Calculated properties

Cu$_{2}$Au$_{3}$ in Immm, #71
functional: HSE
lowest zone-center optical phonon frequency (negative if imaginary): 63.50 cm⁻¹

VZr$_{2}$B$_{4}$ in Immm, #71, +2.4% biaxial strain in the (001) plane
functional: r²SCAN
lowest zone-center optical phonon frequency (negative if imaginary): 174.3 cm⁻¹

D022 Al$_{3}$V, +1% biaxial strain in the (110) plane, other dimensions held
functional: HSE
lowest zone-center optical phonon frequency (negative if imaginary): 219.5 cm⁻¹

GaRh$_{2}$Zr in I4/mmm, #139
functional: HISS
lowest zone-center optical phonon frequency (negative if imaginary): 151.2 cm⁻¹